Simulation summary

Q: What does r²SCAN give for molecular H₂ at an interstitial site in a-In-Ga-O (In:Ga atomic ratio 3:1) (mean over sites beside voids, Fermi level at the conduction band minimum, against H2 gas) (remark: a learned potential made the glass; not checked against measurements)?
A: The defect formation energy (DFE) for q = 0, H₂ in molecular form is 0.24 eV.

Task: estimate the GGA-PBEsol result for the non-polar Pbcn phase of HfO₂ with 6.25% of the cations replaced by Al and 6.25% by Ta (stress-free, one quasi-random Hf28Al2Ta2O64 cell) (remark: not checked against measurements).
Answer: energy difference from the polar Pca2_1 phase, E − E(Pca2_1) 25.3 meV per formula unit